Computed values

When Y2GeO7C (space group P-1, triclinic) (at a temperature of 300 K) is calculated with DFT (r2SCAN), the lattice contribution to the thermal conductivity along a within one grain of size 100 nm is 3.0 W m⁻¹ K⁻¹, the intragrain lattice thermal conductivity along b for a grain size of 100 nm is 2.6 W m⁻¹ K⁻¹ and the lattice thermal conductivity along the c axis within a single 100 nm grain is 2.6 W m⁻¹ K⁻¹.